First-principles data

| Formula | Space group | System | Functional | Remark | Quadrupole coupling eQVzz/h of ⁶⁹Ga [MHz] | Net spin on the atom (in its Voronoi cell) [electrons] |
|---|---|---|---|---|---|---|
| wurtzite GaN | P63mc | Mn on Ga's site next to a vacancy of Ga, charge 0, spin 5/2, about Cs symmetry, nucleus: Ga with 4 N at 1.95 Å, 3.19 Å from the atom with the most spin, mean of 2 alike | PBEsol on HSE06 geometries | may be spin-contaminated; not a gapped ground state in this method | -2.22 | 0.010 |